First-principles data

Formula; Case; Functional; Remark; Zn 2p3/2 core-level shift with respect to the substrate line [eV]
hydroxylated wurtzite ZnO(0001), with 5.6 bridging OH per nm²; "surface Zn atom (bonded to 4 O; 1.4 Å below the adsorbate-free surface's top heavy atom) beside the adsorbed product of the step OH* + NH3 → NH2* + H2O, coverage 0.92 per nm²"; PBEsol ΔSCF on r2SCAN+rVV10 geometries; "the slab has an unscreened polarization field; the slab's own field lowers the top's lines by roughly 0.2 eV against the substrate's; the product may have lower forms"; 0.61